Within r2SCAN with HSE06 band edges, GaN (000-1) with a CoSn$_{2}$ overlayer (remark: this method failed its lab check) is found to have an n-type SBH of 1.57 eV and a p-type SBH of 1.59 eV.

TaPd3 on ZnTe(110) was studied in r2SCAN with HSE06 band edges (remark: this method failed its lab check), where its n-type SBH equals 1.14 eV and its p-type SBH equals 0.82 eV.

Within r2SCAN with hybrid band edges, Si with an a-Hf$_{0.7}$Ta$_{0.3}$O$_{2.15}$ overlayer (remark: a learned potential made the glass; this method failed its lab check) is found to have a conduction-edge offset (insulator relative to the semiconductor) of 1.02 eV and a valence-edge offset (barrier for holes) of 3.621 eV.

InGaP$_{2}$ (110) with a Sc$_{3}$Si$_{5}$ overlayer was studied in r2SCAN with HSE06 band edges (remark: this method failed a lab check: a barrier's change between two contacts on one III–V crystal; this method failed a lab check: a barrier's change between two nitrides or other such compounds on Si or Ge), where its n-type SBH equals 0.76 eV and its p-type SBH equals 0.97 eV.

Within r2SCAN+rVV10 with HSE06 band edges, Zn (0001) on top of β-gallia-structured Al$_{2}$O$_{3}$ (100) is found to have an n-type SBH of 2.62 eV.

Pt$_{3}$Sn (111) on top of SnO$_{2}$ (110) was studied in r2SCAN+rVV10 with HSE06 band edges, where its n-type SBH equals 0.20 eV.

4H-SiC with an a-Al$_{0.7}$Si$_{0.3}$O$_{1.65}$ overlayer was studied in r2SCAN with hybrid band edges (remark: a learned potential made the glass; this method failed a lab check: barrier for electrons), where its conduction-edge offset (insulator relative to the semiconductor) equals 1.546 eV.

Within r2SCAN with HSE06 band edges, InGaP$_{2}$ (110) with a Ti$_{2}$Cu$_{3}$ overlayer (remark: this method failed its lab check) is found to have an n-type SBH of 0.84 eV and a p-type SBH of 0.89 eV.

Within r2SCAN with HSE06 band edges, Si (111) with an YZn$_{12}$ overlayer (remark: this method failed its lab check) is found to have an n-type SBH of 0.46 eV and a p-type SBH of 0.66 eV.

single-layer WSe$_{2}$ with an a-Al$_{0.8}$Er$_{0.2}$O$_{1.5}$ overlayer was studied in r2SCAN with hybrid band edges (remark: a learned potential made the glass; this method failed its lab check; 4f levels left out), where its conduction-edge offset (insulator relative to the semiconductor) equals 1.662 eV and its valence-edge offset (barrier for holes) equals 3.405 eV.

monoclinic Sr$_{2}$Ru$_{3}$O$_{10}$ (100) on top of orthorhombic SrBi$_{2}$Ta$_{2}$O$_{9}$ (110) was studied in r2SCAN+rVV10 with HSE06 band edges (remark: this method failed a lab check: a barrier's change between two metals on one substrate), where its n-type SBH equals 2.44 eV and its p-type SBH equals 1.30 eV.

Pmmn TaNi3(001) on Pc Ag2ZnSiS4(010) was studied in r2SCAN+rVV10 with HSE06 band edges (remark: this method failed a lab check: a barrier's change between two metals on one substrate), where its n-type SBH equals 1.20 eV and its p-type SBH equals 1.78 eV.

Within r2SCAN+rVV10 with HSE06 band edges, cubic TbAs (100) on top of monoclinic Y$_{2}$SiO$_{5}$ (10-1) (remark: this method failed a lab check: a barrier's change between two metals on one substrate; 4f levels left out) is found to have an n-type SBH of 2.35 eV and a p-type SBH of 4.21 eV.

Within r2SCAN+rVV10 with HSE06 band edges, cubic ZrIr$_{3}$ (111) on top of trigonal HfS$_{2}$ (0001) (remark: this method failed a lab check: a barrier's change between two metals on one substrate) is found to have an n-type SBH of 0.24 eV and a p-type SBH of 1.60 eV.

α-Ga$_{2}$O$_{3}$ (11-20) with a Nb overlayer was studied in r2SCAN with HSE06 band edges (remark: this method failed its lab check), where its n-type SBH equals 0.35 eV and its p-type SBH equals 4.28 eV.

Cd$_{2}$SeTe (001) with a VNi$_{2}$Ga overlayer was studied in r2SCAN with HSE06 band edges (remark: this method failed its lab check), where its n-type SBH equals -0.10 eV and its p-type SBH equals 1.19 eV.

V3Rh on CdTe(110) was studied in r2SCAN with HSE06 band edges (remark: this method failed its lab check), where its n-type SBH equals 0.04 eV and its p-type SBH equals 1.20 eV.

Within r2SCAN with HSE06 band edges, Re on BP(110) (remark: this method failed a lab check: a barrier's change between two contacts on one III–V crystal; this method failed a lab check: a barrier's change between two nitrides or other such compounds on Si or Ge) is found to have an n-type SBH of 1.17 eV and a p-type SBH of 0.77 eV.

Si (111) with a TaGe$_{2}$ overlayer was studied in r2SCAN with HSE06 band edges, where its n-type SBH equals 0.54 eV and its p-type SBH equals 0.58 eV.

Si (110) with an Y$_{3}$Si$_{5}$ overlayer, with Ga segregation was studied in r2SCAN with HSE06 band edges (remark: this method failed its lab check), where its n-type SBH equals 0.62 eV and its p-type SBH equals 0.50 eV.

PdTe on Si(111) was studied in r2SCAN with HSE06 band edges (remark: this method failed its lab check), where its n-type SBH equals 0.64 eV and its p-type SBH equals 0.48 eV.

Within r2SCAN+rVV10 with HSE06 band edges, Bi(0001) on LaPO4(010) (monazite structure) is found to have an n-type SBH of 3.81 eV.

Within r2SCAN+rVV10 with HSE06 band edges, trigonal Ta$_{2}$C (10-10) on top of tetragonal ZnSnSb$_{2}$ (101) (remark: this method failed a lab check: a barrier's change between two metals on one substrate) is found to have an n-type SBH of 0.33 eV and a p-type SBH of 0.04 eV.

Ge (110) with a Pd overlayer was studied in r2SCAN with HSE06 band edges, where its n-type SBH equals 0.69 eV and its p-type SBH equals -0.04 eV. In experiments on Pd on Ge, the Schottky barrier for electrons is 0.529 eV (single crystal, (111) face, 298 K, mean of many contacts, n-type Sb-doped 2.5e15 cm-3, effective barrier, I-V).